crystal  space group  system  theory  remark  result
pristine Ru(0001)  -  reaction [C4H10O3P]H* + Ru(EtCp)(dmpd) → [C4H10O3P]Ru(EtCp)* + Hdmpd (Ru(EtCp)(dmpd) = (2,4-dimethylpentadienyl)(ethylcyclopentadienyl)ruthenium) at a full inhibitor layer of butylphosphonic acid (bound by BuPO3H2 → PC4H10O3* + ½ H2; 5.7 per nm²), at a gas pressure of 10 Pa, in a 1.57 nm² simulation cell  transition-state theory on r2SCAN+rVV10  not checked against measurements; from a constrained structure, not a true saddle; the reference layer relaxed to a lower form; with estimated vibrations  Arrhenius activation energy of the reaction from the adsorbed state at 250 °C 7.06 eV; base-10 logarithm of the Arrhenius A factor for reaction from the adsorbed precursor state in s⁻¹ at 250 °C 14.0; log10 of the rate constant from the adsorbed state in s⁻¹ at 250 °C -54.0; log10 of the reaction probability per impingement at T = 250 °C -68.2
amorphous multicomponent oxide with In, Ga and Zn cations in a mole ratio of 1:3:6  -  Zn atom (neighbours O at 1.89 and 1.90 Å; H at 1.73 Å; nearest metal Zn at 2.83 Å; 1.73 Å from the defect) with the most spin in its sphere at an O vacancy holding one H (charge 0; as H on metal; the missing O was bonded to 1 Ga and 3 Zn; nearest metals Zn at 1.8 Å, Ga at 1.9 Å, Zn at 2.2 Å, Zn at 2.7 Å and Zn at 3.5 Å)  r²SCAN  not checked against measurements; a learned potential made the glass; it may ionize in a larger cell; the isotropic part lacks core polarization; this form is never the stable one in HSE06  isotropic HFCC of ⁶⁷Zn 263 MHz; smallest-magnitude principal value of the ⁶⁷Zn hyperfine tensor 251 MHz; ⁶⁷Zn hyperfine principal value (intermediate in magnitude) 254 MHz; ⁶⁷Zn HFC tensor principal value of greatest magnitude 284 MHz
Ta2Si  I4/mcm  off-stoichiometric, +0.2 at.% Ta  r2SCAN + transition-state theory with r2SCAN vibrations  this method missed its lab check on diffusion in compounds; a lower path may exist  local Arrhenius slope −k_B ∂ln D/∂(1/T) at 300 °C for net-transport, non-tracer D of Si along c 2.01 eV; log10 D_Si (cm²/s) at 100 °C, ∥ c, net transport, not tracer -29.8; log10 D_Si (cm²/s) at 300 °C, ∥ c, net transport, not tracer -20.3; log10 D_Si (cm²/s) at 400 °C, ∥ c, net transport, not tracer -17.7; c-axis diffusion prefactor D_0 for net mass transport of Si (non-tracer) 0.002 cm²/s; activation volume for net-transport (non-tracer) diffusion of Si along the c axis 0.34 atomic volumes
the aqueous equilibrium [WO2(C2O4)(OH)(H2O)]⁻ ⇌ [WO2(C2O4)(OH)2]²⁻ + H⁺  -  ligand, in any protonation state: oxalate  PBE0-D3(BJ)/SMD//B3LYP-D4 with 12 explicit outer waters  the same calculation in ωB97M-V/SMD missed its lab check; the method's mean absolute error on like measurements is 2.2 log units; a structure keeps a stray imaginary mode  acid ionization constant (pK_a) at 25 °C 2.8
α-quartz SiO2  -  hafnium–hydrogen complex (Hf_{Si}–H_{i}), q = 0, S = 1/2, approximately C1 symmetry  DD-PBE0 on HSE06 geometries  this charge is never the stable one  spin population summed over all H atoms 0.82 electrons; spin population summed over all Hf atoms 0.01 electrons; spin population summed over all O atoms 0.17 electrons; spin population summed over all Si atoms 0.00 electrons
low-density a-InGaZnO4 model with ρ = 4.75 g·cm⁻³  -  In atom (bonded to 4 O; 2.72 Å from the defect) at interstitial H (charge -1; as a hydroxyl; nearest metals In at 2.6 Å, Zn at 2.7 Å, In at 2.7 Å, Ga at 3.0 Å and Ga at 3.1 Å)  r²SCAN  such values missed their lab check, which had only other elements; a learned potential made the glass; metals trap two of the electrons, and in HSE06 such forms are almost never as stable as charge +1; the sign means little, as η is near 1  C_Q(¹¹⁵In) -108 MHz; EFG asymmetry parameter η 0.95
pristine Cu(111)  -  HfCl4 adsorbed on a full inhibitor layer of HCOOH (bound by HCOOH → CHO2* + ½ H2; 6.7 per nm²), less one molecule per cell,, surface cell area 1.48 nm²  rev-vdW-DF2//r2SCAN+rVV10  not checked against measurements  molecular adsorption energy (negative if bound) -1.85 eV
CH3C(O)CC(CH3)O on the (211) surface of iridium  -  -  RPBE//rev-vdW-DF2  the same calculation in rev-vdW-DF2 missed its lab check  formation energy (gas-phase references: CH4, H2O, H2) 5.46 eV
OH⁺ + WCl5 + 2e⁻ fragmentation channel of gas-phase WCl5(OH) under electron impact  -  -  r2SCAN-D4//ωB97X-D3(BJ)  not checked against measurements  thermochemical threshold at 0 K 16.11 eV
perovskite SrHfO3 with 1 Sr replaced by La and 1 O by N in a supercell of 8 formula units  -  lowest-energy ordering sampled, stress-free Pm structure, pseudocubic axes labeled so that a ≤ b ≤ c  LDA  not checked against measurements  unit-cell dimension a 4.035 Å; lattice parameter b 4.037 Å; c-axis length 4.048 Å; formula unit volume V_fu 65.93 Å3; mean octahedron–anion–octahedron bond angle 154.7 deg; maximum deviation of the cell angles from 90° 0.6 deg
Ti(HBr)NBr3 adsorbate on the N/Ti-terminated TiN(100) facet  -  -  rev-vdW-DF2  this method missed its lab check  formation energy referenced to solid Ti and gas-phase HBr, NH3 and H2 -6.99 eV
OH-terminated amorphous Al2O3 (7.2 OH nm⁻²)  -  Mo(CO)6 adsorbed on a full inhibitor layer of butyl(dimethylamino)dimethylsilane (bound by SiMe2(nBu)(NMe2) + H* → SiC6H15* + C2H7N; 2.7 per nm²), less one molecule per cell,, at a gas pressure of 10 Pa, in a 1.11 nm² simulation cell  transition-state theory on HSE06-D3(BJ)//r2SCAN+rVV10  not checked against measurements; one patch of a glass that a learned potential made; the reference layer relaxed to a lower form; the slab has a lower form; with estimated vibrations  log₁₀ of the equilibrium fractional surface coverage of the undissociated molecule at 250 °C, reactions excluded -8.1